DFT results

We ran vdW-DF2 on NbCl<sub>5</sub>(ads) on clean W(110) (0.88 intact molecules per nm²) (remark: the same calculation in r2SCAN+rVV10 missed its lab check; at best metastable, as a reacted form is lower in r2SCAN+rVV10) and found that its adsorption energy (negative if bound) is -2.89 eV.
When the reaction Ru(EtCp)2 → C14H17Ru* + H* (by C-H scission; Ru(EtCp)2 = bis(ethylcyclopentadienyl)ruthenium) at a full inhibitor layer of butanethiol (bound by BuSH → C4H9S* + ½ H2; 5.7 per nm²), less one molecule per cell, on bare Ru(0001) surface (surface cell area 1.57 nm², p = 10 Pa) is calculated with transition-state theory on optB88-vdW//r2SCAN+rVV10 (remark: not checked against measurements; an unconfirmed saddle; with estimated vibrations), the Arrhenius activation energy of the reaction from the adsorbed state (250 °C) is 0.87 eV, the log10 of the rate constant of the reaction from the adsorbed state in s⁻¹ (250 °C) is 4.4, the log10 of the reverse rate constant in s⁻¹ (250 °C) is 8.4 and the log10 of the reaction probability per collision (250 °C) is -6.0.
When layered hexagonal (held flat) Zn0.67Mg0.33O with Be on 16.7% of the cation sites (stress-free, one quasi-random Zn24Mg16Be8O48 cell) is calculated with HSE06 on r2SCAN+rVV10 geometries (remark: this method missed its lab check), the calculated band gap (counting any defect levels) is 3.65 eV.
We ran r²SCAN on an O atom (neighbours Zn at 1.91 Å (which has 3 O), Ga at 1.93 Å (4 O), Zn at 1.99 Å (4 O), Zn at 2.17 Å (4 O); 2.67 Å from the defect) at an O vacancy (charge 0; the missing O was bonded to 1 Ga and 3 Zn; nearest metals Zn at 1.5 Å, Ga at 1.5 Å, Zn at 2.0 Å, Zn at 2.3 Å and Zn at 3.4 Å) in amorphous mixed oxide of indium, gallium and zinc in the atomic proportions 1:3:6 (remark: such values missed their lab check; a learned potential made the glass) and found that its quadrupole coupling C_Q of ¹⁷O is 3.70 MHz and its field-gradient asymmetry η is 0.39.